PBE predicts that Ba2FeNbO6 (space group Amm2) (-1.5% biaxial strain in the (001) plane) has a density of states within about 0.2 eV of the Fermi level of 0.253 states/eV per atom, a spin polarisation near the Fermi level of -46.92 %, a largest spin moment on one atom of 3.506 μB, an energy relative to the unstrained cell of 4.954 meV/atom and a mean in-plane stress, positive in tension of -3.559 GPa.